Computed values

1. Mo((CH3)3CN)2(CH3NCH2)(N(CH3)2) adsorbed on Mo(110) precovered with 4.6 CN per nm², 1.75 nm² cell: rev-vdW-DF2 (remark: the layer rearranges into a higher form than its reference, and a lower one may exist) shortest bond from adsorbate Mo to surface Mo 2.62 Å, shortest interfacial C–Mo bond, adsorbate C to surface Mo 2.40 Å, shortest interfacial N–Mo bond, adsorbate N to surface Mo 1.96 Å, d_max(Mo-N) within the adsorbate 2.34 Å, d_max(C-N) within the adsorbate 1.50 Å, longest C-C bond length in the adsorbate 1.54 Å